Simulation summary

[r²SCAN+DMFT at 600 K with a fixed double counting, paramagnetic, with an assumed rate for phonons] FeCoAl (P3m1, trigonal): ρ (paramagnetic, DMFT, T = 600 K) = 243 μΩ cm, paramagnetic-state thermoelectric power at 600 K from dynamical mean-field theory = -16 uV/K
[r²SCAN+DMFT at 600 K with no U on the anions and a fixed double counting, paramagnetic, with an assumed rate for phonons] FeCoP (Pnma, orthorhombic), double counting: fixed, bands: r2scan, kelvin: 600: ρ (paramagnetic, DMFT, T = 600 K) = 192 μΩ cm
[r²SCAN+DMFT at 600 K with a fixed double counting, paramagnetic, with an assumed rate for phonons] Y2FeCo2 (Immm, orthorhombic): ρ (paramagnetic, DMFT, T = 600 K) = 117 μΩ cm, paramagnetic-state thermoelectric power at 600 K from dynamical mean-field theory = 4 uV/K
[r²SCAN+DMFT at 600 K with J = 1.5 eV and a fixed double counting, paramagnetic, with an assumed rate for phonons] FeCo4 (I4/m, tetragonal), j: 1.5, double counting: fixed, bands: r2scan, kelvin: 600: ρ (paramagnetic, DMFT, T = 600 K) = 91 μΩ cm, paramagnetic-state thermoelectric power at 600 K from dynamical mean-field theory = 8 uV/K
[r²SCAN+DMFT at 600 K with J = 1.15 eV, paramagnetic, with an assumed rate for phonons] cubic perovskite SrFeO3 (Pm-3m, cubic), j: 1.15, double counting: following, bands: r2scan, kelvin: 600: ρ (paramagnetic, DMFT, T = 600 K) = 503 μΩ cm, paramagnetic-state thermoelectric power at 600 K from dynamical mean-field theory = -2 uV/K
[r²SCAN+DMFT at 600 K with a fixed double counting, paramagnetic, with an assumed rate for phonons] Fe2CoB2 (Cmmm, orthorhombic), double counting: fixed, bands: r2scan, kelvin: 600: ρ (paramagnetic, DMFT, T = 600 K) = 96 μΩ cm
[r²SCAN+DMFT at 600 K with a fixed double counting, paramagnetic, with an assumed rate for phonons] Fe2MnSi (Fm-3m), double counting: fixed, kelvin: 600: ρ (paramagnetic, DMFT, T = 600 K) = 191 μΩ cm
[r²SCAN+DMFT at 600 K with a fixed double counting, paramagnetic, with an assumed rate for phonons] Mn13Fe3 (Amm2, orthorhombic): ρ (paramagnetic, DMFT, T = 600 K) = 105 μΩ cm, paramagnetic-state thermoelectric power at 600 K from dynamical mean-field theory = -4 uV/K
[r²SCAN+DMFT at 600 K with J = 1.2 eV and a fixed double counting, paramagnetic, with an assumed rate for phonons] L12 MnNi3 (Pm-3m, cubic), j: 1.2, double counting: fixed, bands: r2scan, kelvin: 600: ρ (paramagnetic, DMFT, T = 600 K) = 62 μΩ cm, paramagnetic-state thermoelectric power at 600 K from dynamical mean-field theory = 12.2 uV/K
[r²SCAN+DMFT at 600 K with a fixed double counting, paramagnetic, with an assumed rate for phonons] NbMoO4 (Cmmm, orthorhombic), double counting: fixed, bands: r2scan, kelvin: 600 (remark: with mostly assumed scattering): ρ (paramagnetic, DMFT, T = 600 K) = 346 μΩ cm, paramagnetic-state thermoelectric power at 600 K from dynamical mean-field theory = -54.7 uV/K
[r²SCAN+DMFT at 600 K with a fixed double counting, paramagnetic, with an assumed rate for phonons] Fe3Al2Ge (P6_3/mmc, hexagonal): ρ (paramagnetic, DMFT, T = 600 K) = 154 μΩ cm
[r²SCAN+DMFT at 600 K with a fixed double counting, paramagnetic, with an assumed rate for phonons] Mn3Co4Al (I4/mmm, tetragonal): ρ (paramagnetic, DMFT, T = 600 K) = 148 μΩ cm, paramagnetic-state thermoelectric power at 600 K from dynamical mean-field theory = 16 uV/K
[PBEsol+DMFT at 600 K, paramagnetic, with an assumed rate for phonons] La3Os2O10 (C2/m, monoclinic), double counting: following, bands: pbesol, kelvin: 600: ρ (paramagnetic, DMFT, T = 600 K) = 1277 μΩ cm, paramagnetic-state thermoelectric power at 600 K from dynamical mean-field theory = -42.6 uV/K
[r²SCAN+DMFT at 600 K with J = 1.1 eV and a fixed double counting, paramagnetic, with an assumed rate for phonons] Fe6CoGe (R-3m, rhombohedral), j: 1.1, double counting: fixed, bands: r2scan, kelvin: 600: ρ (paramagnetic, DMFT, T = 600 K) = 133 μΩ cm, paramagnetic-state thermoelectric power at 600 K from dynamical mean-field theory = 4.7 uV/K
[r²SCAN+DMFT at 600 K with a fixed double counting, paramagnetic, with an assumed rate for phonons] Ti5VFe4 (R-3m), double counting: fixed, bands: r2scan, kelvin: 600 (remark: with mostly assumed scattering): ρ (paramagnetic, DMFT, T = 600 K) = 92 μΩ cm, paramagnetic-state thermoelectric power at 600 K from dynamical mean-field theory = 36 uV/K
[r²SCAN+DMFT at 600 K with J = 0.1 eV and a fixed double counting, paramagnetic, with an assumed rate for phonons] Fe3GaSi2 (P6/mmm, hexagonal), j: 0.1, double counting: fixed, bands: r2scan, kelvin: 600 (remark: with mostly assumed scattering): ρ (paramagnetic, DMFT, T = 600 K) = 40 μΩ cm, paramagnetic-state thermoelectric power at 600 K from dynamical mean-field theory = -22 uV/K
[PBEsol+DMFT at 600 K, paramagnetic, with an assumed rate for phonons] Nb4N5 (I4/m, tetragonal), double counting: following, bands: pbesol, kelvin: 600 (remark: with mostly assumed scattering): ρ (paramagnetic, DMFT, T = 600 K) = 32 μΩ cm, paramagnetic-state thermoelectric power at 600 K from dynamical mean-field theory = 2.2 uV/K
[r²SCAN+DMFT at 600 K with a fixed double counting, paramagnetic, with an assumed rate for phonons] Mn3Fe3Ga2 (P-6m2, hexagonal), double counting: fixed, bands: r2scan, kelvin: 600: ρ (paramagnetic, DMFT, T = 600 K) = 156 μΩ cm, paramagnetic-state thermoelectric power at 600 K from dynamical mean-field theory = -1 uV/K
[r²SCAN+DMFT at 600 K with a fixed double counting, paramagnetic, with an assumed rate for phonons] ScMn6Sn4Ge2 (P6/mmm, hexagonal): ρ (paramagnetic, DMFT, T = 600 K) = 232 μΩ cm, paramagnetic-state thermoelectric power at 600 K from dynamical mean-field theory = -5 uV/K
[r²SCAN+DMFT at 600 K with J = 0.97 eV and a fixed double counting, paramagnetic, with an assumed rate for phonons] Fe3GaGe2 (P6/mmm, hexagonal), j: 0.97, double counting: fixed, bands: r2scan, kelvin: 600: ρ (paramagnetic, DMFT, T = 600 K) = 135 μΩ cm
[r²SCAN+DMFT at 600 K with J = 0.55 eV and a fixed double counting, paramagnetic, with an assumed rate for phonons] Mn3SnH (Pm-3m, cubic), j: 0.55, double counting: fixed, bands: r2scan, kelvin: 600: ρ (paramagnetic, DMFT, T = 600 K) = 203 μΩ cm, paramagnetic-state thermoelectric power at 600 K from dynamical mean-field theory = -2 uV/K
[r²SCAN+DMFT at 600 K with J = 0.9 eV and a fixed double counting, paramagnetic, with an assumed rate for phonons] Mn2Co3Al (Cmmm, orthorhombic), j: 0.9, double counting: fixed, bands: r2scan, kelvin: 600: ρ (paramagnetic, DMFT, T = 600 K) = 158 μΩ cm, paramagnetic-state thermoelectric power at 600 K from dynamical mean-field theory = 15.3 uV/K
[r²SCAN+DMFT at 600 K with J = 0 eV and a fixed double counting, paramagnetic, with an assumed rate for phonons] full-Heusler Co2MnGe, j: 0.0, double counting: fixed, bands: r2scan, kelvin: 600 (remark: with mostly assumed scattering): ρ (paramagnetic, DMFT, T = 600 K) = 61 μΩ cm
[r²SCAN+DMFT at 600 K with U = 5.7 eV, J = 1.1 eV and a fixed double counting, paramagnetic, with an assumed rate for phonons] Nb2Mn3Ni (P6_3/mmc, hexagonal), u: 5.7, j: 1.1, double counting: fixed, bands: r2scan, kelvin: 600: ρ (paramagnetic, DMFT, T = 600 K) = 127 μΩ cm, paramagnetic-state thermoelectric power at 600 K from dynamical mean-field theory = 2 uV/K
[r²SCAN+DMFT at 600 K with J = 1.1 eV and a fixed double counting, paramagnetic, with an assumed rate for phonons] Tb2Fe3Al (R-3m, rhombohedral), j: 1.1, double counting: fixed, bands: r2scan, kelvin: 600: ρ (paramagnetic, DMFT, T = 600 K) = 121 μΩ cm
[r²SCAN+DMFT at 600 K with a fixed double counting, paramagnetic, with an assumed rate for phonons] Fe7Si (Fm-3m, cubic): ρ (paramagnetic, DMFT, T = 600 K) = 52 μΩ cm
[r²SCAN+DMFT at 600 K with U = 2 eV, J = 0.5 eV and a fixed double counting, paramagnetic, with an assumed rate for phonons] MnPt7 (Fm-3m, cubic), u: 2.0, j: 0.5, double counting: fixed, bands: r2scan, kelvin: 600 (remark: with mostly assumed scattering): ρ (paramagnetic, DMFT, T = 600 K) = 21 μΩ cm, paramagnetic-state thermoelectric power at 600 K from dynamical mean-field theory = 11 uV/K